Computed values

compound, case, theory, remark, ⁷¹Ga quadrupolar coupling constant C_Q [MHz], asymmetry η_Q of the quadrupole coupling tensor
amorphous InGaZnO4 (cooled at 3 K/ps), "Ga atom (bonded to 5 O; 3.00 Å from the defect) at an O vacancy holding two H (charge 0; as two H on metals; the missing O was bonded to 3 In and 1 Zn; nearest metals Zn at 1.9 Å, In at 2.2 Å, In at 2.2 Å, In at 2.3 Å and Ga at 3.1 Å)", r2SCAN, such values missed their lab check; a learned potential made the glass, -17.6, 0.63